O4PbPt2 in #2 | r2SCAN | theoretical SOC-corrected band gap: 0.00 eV
Rb2VF6 in Immm | r2SCAN with spin–orbit coupling | spin magnetization μ₀M: 0.08 T
Pd5Pt4In4 in I4/m | r2SCAN | D(EF): 0.39 per eV per atom
F3OSb in #2 | r2SCAN+rVV10 | compression modulus: 25 GPa
F9Li2MoTl3 in #164 | r2SCAN+U | electron effective mass for density of states calculations: 8.2 mₑ | effective density of states in the conduction band at 300 K: 5.9e+20 cm^-3 | energy distance to the next-lowest conduction band with the same spin orientation: 2.26 eV | opposite-spin CB edge relative to the overall CB minimum: 1.15 eV | mh*: 6.6 mₑ | density of states effective mass of holes: 8.4 mₑ
CeNaPo2 in #166 | r2SCAN+rVV10 | average Bader volume of Na: 10.5 Å³ | average Bader volume of Ce: 23.8 Å³ | average Bader volume of Po: 54.3 Å³
YZn3Zr2 in #123 | r2SCAN | yttrium electric field gradient (Vzz): -5.14 ×10²¹ V/m² | Y-site field-gradient asymmetry parameter: 0.00 | zirconium electric field gradient (Vzz): 2.21 ×10²¹ V/m² | Zr-site field-gradient asymmetry parameter: 0.00 | Zr NQCC (absolute value): 9.41 MHz | highest nuclear quadrupole resonance frequency of zirconium: 2.82 MHz
HfTi2AuC in P4/mmm | r2SCAN | D(EF): 0.37 per eV per atom
Na5V7O14 in P1 | r2SCAN+U | formation energy: -2.4 eV per atom
Ag6Al6Ca in #71 | r2SCAN | real dielectric function ε1(633 nm): -14 | ε″(633 nm): 22
Fr3PtO4 in I4/mmm | r2SCAN | Pt–O nearest-neighbor distance: 1.89 Å | Fr–O nearest-neighbor distance: 3.05 Å
Bi3IrS6 in #11 | r2SCAN shifted to the HSE06 gap with spin–orbit coupling | principal refractive index at 589 nm (8° from a): 3.90 | refractive index at 589 nm nearly normal to the ab plane: 4.17 | RI at 589 nm (along b): 4.34
Na4SnO4 in Cmcm | r2SCAN | theoretical band gap: 2.7 eV
Au7Ge2In in #139 | r2SCAN | imaginary part of the interband dielectric function at 0.5 eV: 92 | imaginary part of the interband dielectric function at 0.75 eV: 46 | imaginary part of the interband dielectric function at 1 eV: 32 | imaginary part of the interband dielectric function at 1.25 eV: 21 | imaginary part of the interband dielectric function at 1.5 eV: 16 | imaginary part of the interband dielectric function at 2 eV: 11
FrHgLaS3 in #63 | r2SCAN+rVV10 | Hg–S nearest-neighbor distance: 2.48 Å | La–S nearest-neighbor distance: 2.90 Å | Fr–S nearest-neighbor distance: 3.57 Å
Sn2Ta in #140 | r2SCAN | perceptual lightness L*: 75 | redness (a*): 2 | CIELAB yellow-blue coordinate b*: -1 | C*: 2
AlCu5Zn4 in #123 | r2SCAN | Cu–Zn nearest-neighbor distance: 2.52 Å | Cu–Al nearest-neighbor distance: 2.54 Å
B2BaO6Ru in #167 | r2SCAN shifted to the HSE06 gap | n(0): 2.13 | high-frequency dielectric constant ε∞: 4.55 | index of refraction n for 589 nm light: 4.20 | birefringence in the long-wavelength limit: 0.380 | Δn at 589 nm: 3.041 | energy at which direct absorption first reaches 1 per micrometre: 2.10 eV
AgI6KTe in #149 | r2SCAN+rVV10 | average Bader volume of K: 22.7 Å³ | average Bader volume of Ag: 20.7 Å³ | average Bader volume of Te: 23.5 Å³ | average Bader volume of I: 50.7 Å³
mullite-type LaMn2O5 | r2SCAN+U shifted to the HSE06 gap | energy at which direct absorption first reaches 1 per micrometre: 3.39 eV | theoretical onset energy in excess of the band gap Eg: 0.21 eV | energy at which direct absorption first reaches 10 per micrometre: 3.75 eV | optical absorption coefficient for vertical transitions at a wavelength of 589 nm: 0.00 per μm | theoretical maximum power conversion efficiency of a 0.5 μm thick solar cell from direct absorption: 2.0 %
Al8Cr4Gd in #139 | r2SCAN | Gd 5d electron count per atom (filled states): 2.4 | centre of gravity of the occupied Gd 5d states with respect to the Fermi energy: -2.48 eV | Gd 4f electron count per atom (filled states): 7.0 | centre of gravity of the occupied Gd 4f states with respect to the Fermi energy: -5.36 eV | Cr 3d electron count per atom (filled states): 5.1 | centre of gravity of the occupied Cr 3d states with respect to the Fermi energy: -2.45 eV
C6H4N4S in #60 | r2SCAN+rVV10 shifted to the HSE06 gap | energy at which direct absorption first reaches 1 per micrometre: 3.17 eV | theoretical onset energy in excess of the band gap Eg: 0.13 eV | energy at which direct absorption first reaches 10 per micrometre: 3.43 eV | optical absorption coefficient for vertical transitions at a wavelength of 589 nm: 0.00 per μm | theoretical maximum power conversion efficiency of a 0.5 μm thick solar cell from direct absorption: 3.2 %
Cu3Ni4Pd in #13 | r2SCAN | palladium electric field gradient (Vzz): 0.59 ×10²¹ V/m² | Pd-site field-gradient asymmetry parameter: 0.47 | Pd NQCC (absolute value): 9.42 MHz | highest nuclear quadrupole resonance frequency of palladium: 2.72 MHz
F6NpRb2 in #162 | r2SCAN+U | theoretical band gap: 3.0 eV
Na3BiMg2O6 in C2/m | r2SCAN | compression modulus: 100 GPa
CaIrSi2 in #63 | r2SCAN | volume-specific absorption cross-section σ_abs/V of a small sphere in H₂O (400–700 nm): 22 μm²/μm³ | volume-specific absorption cross-section σ_abs/V of a small sphere in H₂O (700–1350 nm): 7.5 μm²/μm³
As9Ba11In in #45 | r2SCAN+rVV10 | average Bader volume of Ba: 29.1 Å³ | average Bader volume of In: 23.9 Å³ | average Bader volume of As: 40.2 Å³
PdPtRhSb in #129 | r2SCAN | rhodium electric field gradient (Vzz): 2.68 ×10²¹ V/m² | Rh-site field-gradient asymmetry parameter: 0.00 | palladium electric field gradient (Vzz): -5.06 ×10²¹ V/m² | Pd-site field-gradient asymmetry parameter: 0.00 | Pd NQCC (absolute value): 80.8 MHz | highest nuclear quadrupole resonance frequency of palladium: 24.2 MHz
AgBZr in #160 | r2SCAN | ρλ along the worst axis: 59.9 ×10⁻¹⁶ Ω m²
C14H11BrO2S in #4 | r2SCAN+rVV10 shifted to the HSE06 gap | theoretical onset energy in excess of the band gap Eg: 0.00 eV | energy at which direct absorption first reaches 10 per micrometre: 2.85 eV | optical absorption coefficient for vertical transitions at a wavelength of 589 nm: 0.00 per μm | theoretical maximum power conversion efficiency of a 0.5 μm thick solar cell from direct absorption: 6.4 %
Bi2La4N in #139 | r2SCAN+rVV10 | average Bader volume of La: 25.3 Å³ | average Bader volume of Bi: 47.4 Å³ | average Bader volume of N: 15.1 Å³
C8H21NO3Se in P-1 | r2SCAN+rVV10 | N 2p electron count per atom (filled states): 3.1 | mean energy of the filled nitrogen 2p states measured from the valence band edge: -6.91 eV | Se 4p electron count per atom (filled states): 2.2 | mean energy of the filled selenium 4p states measured from the valence band edge: -4.38 eV